compound & case & functional & ²⁷Al CQ [MHz] & asymmetry parameter η & Voronoi spin population of the atom [electrons] & PAW-sphere s spin population of the atom [electrons] & Np↑ − Np↓ in the atom's PAW sphere [electrons] & d-orbital spin population in the atom's PAW sphere [electrons] \\
\hline
2H-AlN & B_Al–V_N complex, charge 0, spin 1/2, about Cs symmetry, nucleus: Al with 3 N at 1.89 to 1.90 Å, 3.36 Å from the atom with the most spin & hybrid DFT (HSE06) & 8.68 & 0.11 & 0.054 & 0.004 & 0.008 & 0.004 \\